Computed values

According to r2SCAN+rVV10, C15H15NO in P21, no. 4 has a distance to the next valence band of 0.00 eV.
At the r2SCAN+rVV10 level, CsVS2 in C2/c, no. 15 shows a distance to the next valence band of 0.00 eV.
At the r2SCAN+rVV10 level, C27H27NO4 in P1 shows a distance to the next valence band of 0.08 eV.
At the r2SCAN+rVV10 level, C15H17ClO in P21, no. 4 shows a distance to the next valence band of 0.00 eV.
At the r2SCAN+rVV10 level, CsKMgBr4 in P21/m, no. 11 shows a distance to the next valence band of 0.00 eV.
According to r2SCAN meta-GGA, LuHS in P-6m2, no. 187 has a distance to the next valence band of 1.54 eV.
According to r2SCAN meta-GGA, Rb3PdF5 in P4/mbm, no. 127 has a distance to the next valence band of 0.00 eV.
According to r2SCAN meta-GGA, CuAsOSe in P21, no. 4 has a distance to the next valence band of 0.12 eV.